1. O vacancy with one extra N atom near the interface between (001)-oriented bixbyite In2O3 and an amorphous Al2O3 overlayer, located in bixbyite-type In2O3 at a distance of 4.7 Å from interface 1: TASK (remark: one site in one model; shallow levels aren't counted; the defect moves or rebonds away from this site; includes a wider rearrangement of the stack; a more oxidized form may be more stable) lowest-energy charge state when the Fermi level lies at the valence band edge of bixbyite In2O3 4 e